Calculated properties

PoTeSe4 (space group P2/m), +5.4% shear strain between [100] and [010] by rVV10 → lowest q = 0 optical phonon frequency ν_opt (minus sign if imaginary) 15.14 cm^-1
hcp elemental silver, [0001], [11-20] shear strain component = +6.75% by SCC-DFTB (tight binding) (remark: without LO-TO splitting) → highest phonon wavenumber at q = 0 (without LO–TO splitting) 107 cm^-1
LuAu2GaS4 (space group I-4) by r²SCAN+D4 (remark: without LO-TO splitting) → highest phonon wavenumber at q = 0 (without LO–TO splitting) 352 cm^-1
ordered SnS0.8Se0.2 (space group R-3m) by r²SCAN → calculated density 5.312 g/cc, average distance from each atom to its closest neighbor 2.918 Å, unit-cell edge length a 4.138 Å, length of lattice vector c 50.64 Å, mean distance between the tin site and the 6 closest atoms 2.926 Å